(010) monoclinic Nb2CuO6 surface (space group P2_1/c), outermost layer a half-occupied layer of Cu, subsurface O, O, Nb, O, O, Nb, O, O, Cu and O | r²SCAN | empty surface states below conduction bottom 0.76 eV | tensile surface stress averaged over directions -2.7 N/m
ZnNi(CN)4 (space group P42/mcm), (102) surface, ending in N (out of CN) over C (out of CN) and CN | r²SCAN | empty surface states below conduction bottom 0.17 eV | tensile surface stress averaged over directions 0.3 N/m